Computed values

Task: estimate the DFT-PBE result for Ca4Se3SO12 (space group Pm, no. 6) (remark: doubtful).
Answer: harmonic mean of the directional hole effective masses 3.284 m_0

Q: What does WC give for a two-dimensional structure of ordered MoS1.5Te0.5?
A: The harmonic mean of the directional hole effective masses is 6.215 m_0.

Task: estimate the DFT-PBEsol result for Mg2SnGeO6 (space group Cm, no. 8) (remark: doubtful: this method may have relaxed the cell to another structure than the given one).
Answer: harmonic mean of the directional hole effective masses 1.077 m_0

Task: estimate the rev-vdW-DF2 result for WMo3Te2S6 (space group Pm, no. 6).
Answer: harmonic mean of the directional hole effective masses 1.002 m_0 and energy relative to the composition-weighted average of WMo3Te8 and WMo3S8 in their Pmm2 forms 24.52 meV/atom

Task: estimate the PBE+D3(BJ) result for CdTiCl6 (space group C2, no. 5) (remark: doubtful).
Answer: harmonic mean of the directional hole effective masses 1.871 m_0

Task: estimate the DFT (LDA) result for SnGeSeTe (space group Pm, no. 6) (remark: doubtful: the gap is so narrow that the bands may be inverted).
Answer: harmonic mean of the directional hole effective masses 0.224 m_0

Q: What does DFT (LDA) give for Sb2NbAsO10 (space group Amm2) (remark: doubtful)?
A: The harmonic mean of the directional hole effective masses is 1.730 m_0.

Task: estimate the DFT-PBEsol result for Ga7P4Sb3 (space group R3, no. 146).
Answer: harmonic mean of the directional hole effective masses 0.096 m_0

Task: estimate the PBEsol+D3 result for Ga6AsP3Sb2 (space group P1).
Answer: harmonic mean of the directional hole effective masses 0.106 m_0 and energy relative to the composition-weighted average of Ga3As2Sb and Ga3P2Sb in their Imm2 forms 1.587 meV/atom

Q: What does DFT-PBEsol give for MgZnGeSiN4 (space group P1, no. 1)?
A: The harmonic mean of the directional hole effective masses is 1.339 m_0 and the energy relative to the composition-weighted average of Zn2GeSiN4 and Mg2GeSiN4 in their P21 forms is -2.635 meV/atom.

Task: estimate the DFT-PBEsol result for HfPbSi4N8 (space group P1).
Answer: harmonic mean of the directional hole effective masses 1.165 m_0

Q: What does DFT-PBE give for Al6As2PSb3 (space group P31m, no. 157) (remark: doubtful: the gap is so narrow that the bands may be inverted)?
A: The harmonic mean of the directional hole effective masses is 0.231 m_0.